First-principles data

Mo₃W₂Ta₄ (P3̄m1, No. 164) by AM05 -> density of states within about 0.2 eV of the Fermi level 0.609 states/eV per atom
IrIn2 (Fm-3m) by r2SCAN -> density of states within about 0.2 eV of the Fermi level 0.471 states/eV per atom, mean Fermi velocity 8.642 10⁵ m/s, shear modulus (Hill average) 35.45 GPa, Young's modulus (Hill average) 96.90 GPa, elastic constant C11 166.4 GPa, elastic constant C12 98.36 GPa
hexagonal NiMnSi by HSE06 -> density of states within about 0.2 eV of the Fermi level 0.263 states/eV per atom, spin polarisation near the Fermi level -33.29 %, largest spin moment on one atom 3.812 μB
Sc4PdCu2Ga (R-3m), +1% biaxial strain in the (11-20) plane by MS-B86bl -> density of states within about 0.2 eV of the Fermi level 0.678 states/eV per atom